DFT results

Ba2ZnN2 (I4/mmm) by r2SCAN => isochoric specific heat at 298 K 0.301 J/(g K)